Computed values

compound & symmetry & system & theory & remark & result \\
\hline
orthorhombic yttrium carbide Y₄C₅ & Pbam & point defect P_C (site 1 of 3), 1 in every 20 substituted & r2SCAN+rVV10 & doubtful: the cells may differ in a second way, such as a distortion that only some of them made, so their differences needn't come from the stated change & DOS within ~0.4 eV of EF 0.316 states/eV per atom \\
orthorhombic tin germanide SnGe₆ & Imm2 & point defect Al_Ge (site 2 of 7), 1 in every 24 substituted & LDA & - & DOS within ~0.4 eV of EF 0.142 states/eV per atom \\
TaWO4 & Cm & neutral W vacancy, 36-atom cell & HSE12s & - & DOS within ~0.4 eV of EF 0.171 states/eV per atom \\
PuNiC2 & Amm2 & - & PBEsol & - & DOS within ~0.4 eV of EF 1.518 states/eV per atom; spin polarisation of the electronic states near the Fermi level 78.51 %; maximum site-projected spin moment 4.492 Bohr magnetons \\
cubic V (vanadium metal) & Im3̄m & point defect Ag_V, 1 in every 54 substituted & LDA+SOC & - & DOS within ~0.4 eV of EF 1.429 states/eV per atom \\
orthorhombic YNi₃Zn₂ intermetallic & Cmmm & - & HSEsol & - & DOS within ~0.4 eV of EF 0.429 states/eV per atom \\
cubic Fe₅Al₈ intermetallic & I4̄3m & - & r²SCAN & - & DOS within ~0.4 eV of EF 0.356 states/eV per atom; spin polarisation of the electronic states near the Fermi level -33.82 %; maximum site-projected spin moment 2.153 Bohr magnetons \\
tetragonal Mn₃CoAl₄ intermetallic & P4/mmm & point defect Ge_Al (12-fold site), 1 in every 16 substituted & LDA & - & DOS within ~0.4 eV of EF 0.550 states/eV per atom; spin polarisation of the electronic states near the Fermi level -32.63 %; total spin magnetic moment of the cell 29.53 Bohr magnetons; maximum site-projected spin moment 2.685 Bohr magnetons \\